DFT results

r²SCAN gives monoclinic Sc2S3 (space group #12) (remark: without LO-TO splitting) a highest phonon wavenumber at q = 0 (without LO–TO splitting) of 374 1/cm.

MACE-MPA-0 (machine-learned potential) predicts that orthorhombic TaTiW2 (space group #44) has a volume of 17 Å^3/atom.

HSE06 gives orthorhombic ZrSnO4 (space group #65) (pressure: 8 GPa) a unit-cell parameter a of 6.687 Å, a cell length b of 6.754 Å, a cell parameter along the c axis of 3.187 Å, a ρ of 6.321 g/cc, an avg. NN distance r_NN of 2.044 Å and a shortest Zr–neighbor distance in the first coordination shell of 2.066 Å.

PBEsol+DMFT predicts that Ti3PtN (space group Pm-3m) has a maximum dynamically screened moment of a d shell in the paramagnetic state of 0.136 Bohr magnetons, a largest instantaneous d-electron local moment of 1.558 Bohr magnetons and a quasiparticle mass renormalisation of 1.214.

Stillinger-Weber (force field) predicts that trigonal Hg5ZnS2Te4 (space group #156) has a C44 of 16.04 GPa, a ν (Hill average) of 0.349, a polycrystalline longitudinal elastic wave velocity v_l of 3.073 km/s, a shear sound speed (polycrystalline) of 1.480 km/s and a Debye temperature from elastic wave velocities of 160.1 K.

HSE06 predicts that orthorhombic Hf2V2C3N (space group #47) has a calculated band gap E_g of 0.0 eV.

r²SCAN predicts that orthorhombic CsNa2H2F (space group #71) has an ε_s of 8.

PET-OMAD-S (machine-learned potential) predicts that trigonal ordered Ga0.75Al0.25As0.25Sb0.75 (space group #156) has a C44 of 24.45 GPa, a ν (Hill average) of 0.269, a calculated Vickers hardness (empirical relation) of 4.291 GPa, a polycrystalline longitudinal elastic wave velocity v_l of 4.173 km/s, a shear sound speed (polycrystalline) of 2.346 km/s and a Debye temperature from elastic wave velocities of 258.5 K.